At the hybrid DFT (HSE06) level, a (11-20) film of Y2CF2 (about 7 Å thick (on the ordered crystal's own axes), with Sc for the outermost Y) shows a CBM depth below vacuum of 1.72 eV.

At the r2SCAN+D3(BJ) level, AlB2-type ScB2 shows a density of states within about 0.4 eV of the Fermi energy of 0.270 states/eV per atom.

According to DFT (r2SCAN), F replacing N (F_N) in Zr4BN2 (space group Cmcm) (sublattice concentration 1/12) has an a of 3.329 Å, a b-axis lattice constant of 10.75 Å, a c lattice constant of 11.21 Å, a ⟨d_NN⟩ (dopant site, 6-fold coordination) of 2.408 Å and a volume change per atom of 0.449 %.

According to DFT (LDA), Cs5Hg19 (space group I4/m) (remark: doubtful: it includes the strain energy of another functional's geometry) has a formation energy per atom of -0.21 eV/atom.

According to hybrid DFT (HSE06), a neutral vacancy on the Ir sublattice (V_Ir) (site 3 of 3) in Ti6WIr5 (space group Cmmm) (36-atom cell, μ_i = μ_i(pure element)) (remark: doubtful: it includes the strain energy of another functional's geometry) has a formation energy of 1.50 eV.

According to EV93, I replacing Se (I_Se) in CdZn5SeTe5 (space group P3m1) (sublattice concentration 1/4) (remark: doubtful: the moment doesn't fit the electron count, so bands are partly filled on this k-mesh) has a total spin moment per cell of 0.780 μ_B and a maximum site-projected spin moment of 0.037 μ_B.

According to optB88-vdW, Ru substituting for Rh in KRhTe2 (space group P-3m1) (1 in 9) has a total spin moment per cell of 0.996 μ_B and a maximum site-projected spin moment of 0.411 μ_B.

According to DFT (r2SCAN), the (110) face of InGa2Sb3 (space group C2221) (slab thickness = 12.0 Å) has a calculated energy band gap of 0.00 eV.

At the DFT (r2SCAN) level, the (100) surface of Cs2VF4 (space group I4/mmm) (4.2 Å film) (remark: not the ground state) shows a surface energy σ of 0.38 J/m^2.

At the DFT (r2SCAN) level, Zr replacing La (Zr_La) in LaSc3O6 (space group R3) (sublattice concentration 1/4) shows an a of 5.518 Å, a c lattice constant of 14.26 Å, a ⟨d_NN⟩ (dopant site, 3-fold coordination) of 2.142 Å and a volume change per atom of -1.323 %.

At the r2SCAN+rVV10 level, a neutral vacancy on the Se sublattice (V_Se) in AgMnSe2 (space group P-3m1) (36-atom cell, μ_i = μ_i(pure element)) shows a formation energy of 1.43 eV.

According to SevenNet-l3i5 (machine-learned potential), the (100) surface of CaTl2I4 (space group C2/m) (6.5 Å film) has a surface energy σ of 0.04 J/m^2.

According to N12, the (10-10) surface of Zr3MnAl3Si2 (space group P-62m) (22.7 Å film) (remark: doubtful: it includes the strain energy of another functional's geometry) has a surface energy σ of 2.06 J/m^2.

At the r2SCAN+SOC level, the (11-20) surface of TiVMo2N4 (space group P3m1) (5.6 Å film) (remark: doubtful: it includes the strain energy of another functional's geometry) shows a surface energy σ of 2.53 J/m^2.

At the DFT (r2SCAN) level, Ti2Ta2Zn (space group Fmmm) shows a density of states within about 0.2 eV of the Fermi energy of 1.196 states/eV per atom.

At the DFT (r2SCAN) level, the (110) face of Hf2CN (space group P4/nmm) (slab thickness = 11.4 Å) shows a workfunction of 2.73 eV.